DFT results

We ran DFT-PBEsol on trigonal CaAg2SeTe (space group #156) and found that its Debye temperature (elastic) is 205.0 K. When rhombohedral NaAsTe2 (space group #166) is calculated with DFT-PBEsol, the Debye temperature (elastic) is 215.7 K. When Ga5P2As2Sb (space group Imm2) is calculated with PET-OMAD-S (machine-learned potential), the Debye temperature (elastic) is 319.6 K. We ran hybrid DFT (HSE06) on tetragonal LaYCdZn (space group #99) and found that its Debye temperature (elastic) is 222.6 K. We ran DFT-PBEsol on AuBiW2O8 (space group P-1) and found that its Debye temperature (elastic) is 292.1 K. We ran DFT-PBEsol on trigonal MgZn5Se2Te4 (space group #156) and found that its Debye temperature (elastic) is 225.4 K. When tetragonal V2Ga (space group #139) is calculated with DFT (r2SCAN), the Debye temperature (elastic) is 505.0 K. We ran DFT (r2SCAN) on tetragonal AgAl3As2Te2 (space group #115) and found that its Debye temperature (elastic) is 264.4 K. When Ag5BiF8 (space group C2/m) is calculated with DFT (r2SCAN), the Debye temperature (elastic) is 127.6 K. When tetragonal ScRh2Ni (space group #123) is calculated with BEEF-vdW, the Debye temperature (elastic) is 389.1 K. When Mn2Co2HfZrSi4 (space group C222) is calculated with PET-OMat-S (machine-learned potential), the Debye temperature (elastic) is 437.7 K. We ran PET-MAD-S 1.6 (machine-learned potential) on orthorhombic Al4GaSb4As (space group #44) and found that its Debye temperature (elastic) is 286.3 K.